{"compound": "Al2GaLi3O6(100) surface", "space_group": "C2/m, No. 12", "system": "8.7 Å film", "method": "PBE0@PBE", "calculated E_gap [eV]": 4.88}